freestanding (112)-oriented tetragonal ZrO₂ (P42/nmc) thin film with a thickness of 8 cation layers, lattice allowed to relax in the film plane, areas evaluated as cut, nothing adsorbed, axes of the 3.6 × 3.6 × 5.2 Å cell | r2SCAN+rVV10 (remark: not checked against measurements; the film left that phase as it relaxed, and what it became depends on the search) | cation sublattice layer spacing L1–L2 (L1 at the surface, both faces averaged): 1.605 Å | cation sublattice layer spacing L2–L3 (L1 at the surface, both faces averaged): 1.987 Å | cation sublattice layer spacing L3–L4 (L1 at the surface, both faces averaged): 1.983 Å | cation sublattice layer spacing L4–L5 (L1 at the surface, both faces averaged): 1.904 Å